Calculated properties

We ran r2SCAN with HSE06 band edges on interstitial O in orthorhombic ordered Mg$_{0.75}$Zn$_{0.25}$O (space group Pmmm, no. 47) and found that its ε(−/0) − E$_v$ is 3.93 eV, its E$_c$ − ε(−/0) is 0.95 eV, its ε(2−/−) − E$_v$ is 3.94 eV and its E$_c$ − ε(2−/−) is 0.94 eV.
We ran r2SCAN with HSE06 band edges on a Zn vacancy defect in orthorhombic ordered Mg$_{0.25}$Cd$_{0.5}$Zn$_{0.25}$O (space group Imma, no. 74) (defect formation energy minimized over growth conditions) and found that its midgap formation energy is 2.73 eV.
We ran r2SCAN on the (10-10) surface plane of trigonal Al$_2$CaGe$_2$O$_8$ (space group P-3, no. 147) (outermost layer half a plane of CaO$_2$, subsurface AlGeO, from the bulk band edges) and found that its electron affinity is 2.72 eV.
When an In vacancy defect in orthorhombic InLaO$_3$ (space group Pnma, no. 62) is calculated with r2SCAN with HSE06 band edges, the zero-phonon line for electron capture in charge state +1 is 3.07 eV and the Franck–Condon relaxation energy on electron trapping by the +1 charge state is 2.97 eV.